Simulation summary

crystal, symmetry, theory, result
CdPtPuO6, P-31c, r2SCAN, average Bader charge of Cd 1.44 e; average Bader charge of Pt 1.64 e; average Bader charge of Pu 2.62 e; average Bader charge of O -0.95 e
Sr4IrZn3, Pmm2, r2SCAN, modulus of rigidity (G) 14.6 GPa; elastic modulus 37.9 GPa; Poisson ratio (ν) 0.30; D_calc 5.19 g/cm^3; bulk modulus 30.6 GPa; universal anisotropy index A^U 1.2
K3ScZr2S6, C2/m, r2SCAN, Fermi-level DOS projected onto Sc 3d orbitals (per eV per Sc atom) 0.73; Fermi-level DOS projected onto Zr 4d orbitals (per eV per Zr atom) 1.54; Fermi-level DOS projected onto S 3p orbitals (per eV per S atom) 0.099
La3Pd7As4, C2/m, r2SCAN, average interband ε₂ between 800 and 2500 nm 25
C12H9Cl2CuN3S, Cc, r2SCAN+rVV10, enthalpy of formation -0.1 eV/atom
BaZn, Pm-3m, r2SCAN, unscreened free-electron (Drude) plasma energy 4.95 eV; lowest plasmon energy 3.50 eV; width of the transparent window on the high-energy side of the plasmon 0.00 eV; Q_LSP (−ε′/ε″) at 633 nm 0.21; solar absorptance α_s (opaque) 35 %; visible transmittance T_vis at a film thickness of 10 nm 32 %
Sc5MgRu6, Immm, r2SCAN, real dielectric function ε_1(633 nm) -3.6; ε_2 at 633 nm 5.5
LaIrAl5, P4/mmm, r2SCAN, Fermi-level DOS projected onto La 5d orbitals (per eV per La atom) 0.36; Fermi-level DOS projected onto La 4f orbitals (per eV per La atom) 0.074; Fermi-level DOS projected onto Ir 5d orbitals (per eV per Ir atom) 0.21; Fermi-level DOS projected onto Al 3p orbitals (per eV per Al atom) 0.17